{"formula": "Au4Mn3", "sg": "I4/mmm, #139", "xc": "DFT-PBEsol", "remark": "not the ground state", "lowest ω_opt(Γ) (< 0 if imaginary) [cm-1]": 63.13}
{"formula": "Zn3CuPt", "sg": "C2/c, #15", "xc": "DFT-PBEsol", "lowest ω_opt(Γ) (< 0 if imaginary) [cm-1]": 55.83}